Simulation summary

Within r2SCAN with a full core hole, an O atom (neighbours Ga at 1.84 Å (which has 4 O), Zn at 1.94 Å (4 O), In at 2.14 Å (5 O)) in low-density amorphous InGaZnO₄ (4.75 g/cm³) (undefected host, quenched structure no. 1, broadening width 1 eV, energies corrected to reproduce the experimental peak in ZnO) (remark: such values missed their lab check; a learned potential made the glass) is found to have an O K-edge absorption threshold (taken at a cross-section of 0.25 Mb) of 531.61 eV, an O K-edge XAS intensity-weighted average energy (IWAE, 528–548 eV) of 538.63 eV, a photon energy of the 1st of 5 absorption maxima at the oxygen K edge of 533.8 eV, an O K-edge absorption peak energy (2nd of 5 peaks) of 536.0 eV, a position of the 3rd of 5 oxygen K-edge X-ray absorption peaks of 538.7 eV and a photon energy of the 4th of 5 absorption maxima at the oxygen K edge of 543.5 eV.